At the optB86b-vdW level, a neutral Vac_As center in tin arsenide (space group I4mm) (Sn-rich environment, 32 atoms per supercell) (remark: doubtful: it includes the strain energy of another functional's geometry) shows an E_form of 0.69 eV. According to PBEsol+DMFT, gupeiite (triiron silicide) has a largest local d moment surviving at long times in the paramagnet of 2.305 μ_B and a largest instantaneous d-shell magnetic moment of 2.580 μ_B. According to PBEsol+DMFT, Sr2RuCoSi2 (space group P-4m2) has a largest local d moment surviving at long times in the paramagnet of 0.083 μ_B, a largest instantaneous d-shell magnetic moment of 1.376 μ_B and a quasiparticle mass enhancement of 1.085. According to DFT-HSE06, the (100) surface of NaLaTiO4 (space group P4/nmm) (7.5 Å film) has a theoretical band-gap energy of 4.68 eV. According to PET-MAD-S 1.6 (machine-learned potential), BeZn3Te2S2 (space group Cmm2) has a transverse acoustic velocity vT in polycrystalline form of 2.587 km/s and a Debye temperature from elastic constants of 304.4 K. At the DFT (LDA) level, ThCr2Si2-type LaCo2P2 (space group I4/mmm) shows an electronic DOS in a window of about ±0.4 eV centered on the Fermi energy of 0.835 states/eV per atom. According to MGGAC, an AuAgSb(110) slab (space group F-43m) (4.5 Å slab) has a work function Φ of 4.86 eV. According to DFT-PBEsol, a neutral Vac_O center (next to 1 Ta) in iron(II) tantalate (space group C2/m) (supercell size: 36 atoms) has a net spin magnetisation per cell of 14 μ_B and a largest local spin magnetic moment μ_spin of 3.385 μ_B.